r²SCAN run on ordered Al0.75In0.25N (space group No. 221) (remark: doubtful: it includes the strain energy of another functional's geometry) finished: E_mix (ref. AlN and InN, both Fm-3m) = 288.8 meV atom⁻¹